hexagonal VSi2 (10-11) surface [P6222], outer planes as cut: Si/VSi/V/VSi at depths of 0.0/0.5/1.1/1.7 Å / rev-vdW-DF2 (remark: not checked against measurements) / surface energy (at mid-range chemical potentials): 2.44 J/m2 / surface energy (Si-poor limit): 2.36 J/m2 / surface energy (Si-rich limit): 2.51 J/m2
B1 MgO, diffusion of the Ga(Mg)-Vac(Mg) complex, path: the lowest for long-range travel, charge -1 / HSE (remark: not checked against measurements) / migration barrier: 2.05 eV
a shorted capacitor of polar (Pca21) HfO2 (111) between Cu(111) electrodes, 6 cation planes thick, fcc Cu strained to fit the film, abrupt single-domain model, polarization counted from cubic fluorite / LDA on r²SCAN+rVV10 geometries (remark: the same calculation in r2SCAN+rVV10 missed its lab check; the electrode is strained by up to 6.2%; an electrode reconstructed; includes any change in the interface's bonding) / change in the electron barrier on polarization switching (pointing away from the electrode minus toward it): 0.16 eV
wurtzite-phase AlN (0001) layer between two grounded W-terminated WN (0001) contacts, thickness = 8 cation planes, misfit strain applied to the NiAs-type WN electrodes, abrupt interfaces and a single domain assumed / LDA on r²SCAN+rVV10 geometries (remark: the same calculation in r2SCAN+rVV10 missed its lab check; includes any change in the interface's bonding) / change in the electron barrier on polarization switching (pointing away from the electrode minus toward it): -0.71 eV
Na–Pb pair (neutral atoms, isolated), lowest-energy electronic solution found, head-on encounter, energy as E_CM / scalar-relativistic ωB97M-V (remark: not checked against measurements; lacks spin-orbit coupling, which matters here) / distance of closest approach (at 1 eV): 2.114 Å / distance of closest approach (at 3 eV): 1.921 Å / distance of closest approach (at 10 eV): 1.620 Å / distance of closest approach (at 30 eV): 1.331 Å / distance of closest approach (at 100 eV): 1.043 Å
heavily bromine-doped ZnO (P63mc, 2.78% of the oxygen replaced, 1.2×10²¹ dopant atoms/cm³), periodically repeated neutral dopants, lattice constants fixed at the undoped r2SCAN values, no SOC / HSE06 on r²SCAN geometries (remark: this method missed its lab check) / calculated change in the band gap on doping (between the host-like band edges): -0.105 eV
amorphous indium gallium zinc oxide with an atomic ratio of In:Ga:Zn = 2:1:2, O atom (neighbours Ga at 1.91 Å (which has 5 O), Zn at 1.94 Å (4 O), In at 2.07 Å (6 O)), melt-quench model no. 1, without defects, 1 eV smearing, energy calibration from the experimental ZnO peak position / r²SCAN with a full core hole (remark: not checked against measurements; a learned potential made the glass) / peak cross-section of the O K-edge absorption (1st of 3 peaks): 1.07 Mb / peak cross-section of the O K-edge absorption (2nd of 3 peaks): 0.64 Mb / peak cross-section of the O K-edge absorption (3rd of 3 peaks): 0.55 Mb
antipolar orthorhombic (Pbca) ZrO2 with Y on 6.25% of the cation sites and compensating vacancies on 1.56% of the O sites, clamped to the polar phase's (001) plane at +3% biaxial strain, in its own lowest orientation, one quasi-random Zr30Y2O63 cell / r²SCAN+rVV10 / volume per cation site: 35.03 Å³ / mean in-plane stress (positive if tensile): 9.8 GPa
reaction IrCl(NH2)(g) → IrCl(g) + NH2(g) / B2GP-PLYP-D3(BJ)//ωB97X-D3(BJ) (remark: not checked against measurements; a ground state's spin is unsure; spin-contaminated) / bond dissociation energy at 0 K: 3.42 eV
wurtzite ZnO [P63mc], silicon at an interstitial site (Si(i)), at the chemical-potential limit giving the lowest formation energy, Δμ(Si) = -2.73 eV (elemental reference) / r²SCAN with HSE06 band edges (remark: a lower state may be missing; an unsure finite-size correction; not checked against measurements) / formation energy with Fermi level at valence band top (charge +4): -4.00 eV / formation energy with Fermi level in mid gap: 1.08 eV
gaseous SiO, partial pressure 10 Pa in 100 Pa of N2 / unimolecular rate theory on CCSD(T)//PBE0-D3(BJ) (remark: the same calculation in ωB97M-V missed its lab check on main-group rates) / log10 of an upper bound on the total one-step unimolecular decomposition rate in s⁻¹ (100 °C): -101.6 / log10 of an upper bound on the total one-step unimolecular decomposition rate in s⁻¹ (200 °C): -78.7 / log10 of an upper bound on the total one-step unimolecular decomposition rate in s⁻¹ (300 °C): -63.8 / log10 of an upper bound on the total one-step unimolecular decomposition rate in s⁻¹ (400 °C): -53.3
halite-type Al0.83Sc0.17N with lutetium replacing 4.17% of the host cations, 0 GPa, Al38Sc8Lu2N48 quasirandom supercell, single configuration / r²SCAN+rVV10 / mean Bader charge of Al: 2.53 e / mean Bader charge of Sc: 1.89 e / mean Bader charge of Lu: 1.94 e / mean Bader charge of N: -2.40 e
SiO2 (amorphous, Si-CH3 coverage 4.1 nm⁻²), etch step (*O)3Si(CH3) + HCl(g) → (*O)2SiCl(CH3) + *OH (HCl breaking the Si-O back bond), Si site with initial Si-O bond lengths of 1.61, 1.64 and 1.66 Å and Si-C of 1.84 Å, cleavage of the 1.66 Å bond, 1.45 nm² surface cell / r²SCAN+rVV10 (remark: may include the release of crowding strain; one patch of a glass that a learned potential made; one site of one small amorphous model; charges from the smooth valence density) / total Bader charge of the atoms that came from the gas (with the products adsorbed): -0.08 e
gas-phase electron-impact dissociative ionization C3F3 + e⁻ → F⁺ + CFCCF + 2e⁻, parent molecule: trifluoropropargyl radical / ωB97M-V//ωB97X-D3(BJ) (remark: not checked against measurements; a ground state's spin is unsure) / thermochemical threshold energy at 0 K: 22.05 eV
wurtzite-type ZnO with sodium substituted on 8.33% and indium on 8.33% of the cation sites, 0 GPa, Zn40Na4In4O48 quasirandom supercell, single configuration / HSE (remark: this method missed its lab check) / calculated band gap (counting any defect levels): 2.06 eV
c-Si, substitutional magnesium atom (MgSi), charge 0, spin 1, about C3v symmetry, nucleus: Mg with 4 Si at 2.49 to 2.61 Å, part of the defect, 2.58 Å from the atom with the most spin / DD-PBE0 on HSE06 geometries (remark: rough, as it's sensitive to the k-mesh) / quadrupole coupling eQVzz/h of ²⁵Mg: -11.7 MHz